DFT results

crystal  system  method  remark  reaction energy from the separated reactants to the adsorbed products [eV]
dehydrated a-SiO2 (1.4 free OH nm⁻², strained and exposed Si)  reaction GeH4 → GeH3* + H* (opening one of the surface's Si-O bonds), 1.45 nm² surface unit cell  rev-vdW-DF2//r2SCAN+rVV10  not checked against measurements; one patch of a glass that a learned potential made; the slab has a lower form  -0.96